When thermal ALD of Ir on Ir(111) using sequential pulses of Ir(Me-amd)(CO)2, O2 and H2 (doses: 10 Pa for 2 s then 100 Pa for 10 s then 100 Pa for 10 s, with 5 s purges, Me-amd: N,N'-dimethylacetamidinate) is calculated with a mean-field microkinetic model on r2SCAN+rVV10//rev-vdW-DF2 (worse than guessing on published processes) (remark: this model missed its lab check; the model has no sink for the precursor's carbon, so any that stays limits growth; self-limited growth), the net Ir growth per cycle (200 °C) is 1.4 atoms/nm² and the net Ir growth per cycle (300 °C) is 5.9 atoms/nm².